Computed values

According to rev-vdW-DF2, N in place of one Si atom 4.5 Å below the Si-terminated hexagonal MoSi2(10-11) surface (off-site relaxation of N) has a height of N above the clean surface's top atoms of -4.24 Å, a displacement of N from the lattice site of 1.13 Å, a distance from N to the nearest Si of 1.82 Å, a distance from N to the nearest Mo of 2.00 Å, a Bader charge of N of -1.49 e and a largest displacement of a host atom of 0.22 Å.
According to transition-state theory on HSE06-D3(BJ)//r2SCAN+rVV10, RuO4 adsorbed on a full inhibitor layer of butylphosphonic acid (bound by BuPO3H2 + OH* → PC4H10O3* + H2O; 0.7 per nm²) on SiOCH model surface of methylated a-SiO₂ (2.8 Si-CH₃/nm², 1.4 OH/nm²) (supercell area of 1.45 nm²) (remark: not checked against measurements; one patch of a glass that a learned potential made; the slab may have a lower form; with estimated vibrations) has a Arrhenius activation energy of molecular desorption (250 °C) of 0.36 eV, a log10 of the rate constant of molecular desorption in s⁻¹ (150 °C) of 11.1, a log10 of the rate constant of molecular desorption in s⁻¹ (250 °C) of 11.9 and a log10 of the rate constant of molecular desorption in s⁻¹ (350 °C) of 12.4.
At the RPBE level, Ta5 cluster adsorbed on the bare TiN(111) surface with Ti termination (best structure from the search, no reaction with the substrate) (remark: the same calculation in r2SCAN+rVV10 missed its lab check; the slab's magnetism may be an artefact) shows an energy per atom relative to the bulk metal of 0.93 eV, a binding energy per atom against free atoms (positive if bound) of 6.54 eV and an energy to split into adsorbed clusters of 3 and 2 atoms of 1.18 eV.
At the ωB97M-V//ωB97X-D3(BJ) level, the gas-phase dissociation Zr(NEtMe)4⁻ → Zr(NEtMe)3 + NEtMe⁻ (remark: not checked against measurements; more diffuse functions might bind the anion more; the ion is at best metastable) shows a dissociation energy at 0 K of 2.96 eV.
At the RPBE//r2SCAN+rVV10 level, the reaction SiHCl* → SiCl* + H* (decomposition of an adsorbed fragment; the group's H moves to a surface Si atom that is bonded to its site) bridging neighbouring atoms of two dimers in one row (Si and Si) on otherwise clean Si(001)-(2×1) surface (surface supercell of 2.36 nm²) (remark: not checked against measurements; a state with two lone dangling bonds may have a lower, spin-polarized form; its electronic state is in doubt) shows a reaction energy of -0.20 eV.
At the r2SCAN+rVV10 level, one V atom on free-standing monolayer h-BN with a divacancy (remark: not checked against measurements; leaving the opening costs more) shows a barrier to pass through the sheet from where it lands of 0.64 eV.
According to ωB97M-V//ωB97X-D3(BJ), the gas-phase abstraction Cu(iPr-amd) + Cl → Cu(CH3CH(CH3)NC(CH3)NC(CH3)CH3) + HCl (iPr-amd: N,N'-diisopropylacetamidinate) has a Eckart tunneling factor at the highest transition state (100 °C) of 1, a Eckart tunneling factor at the highest transition state (200 °C) of 1, a Eckart tunneling factor at the highest transition state (300 °C) of 1 and a Eckart tunneling factor at the highest transition state (400 °C) of 1.
At the PBE0-D3(BJ)//ωB97X-D3(BJ) level, the gas-phase ion-pair formation e⁻ + HfF(OH)3 → Hf(OH)3⁺ + F⁻ + e⁻ (remark: not checked against measurements) shows a thermochemical threshold energy at 0 K of 9.95 eV.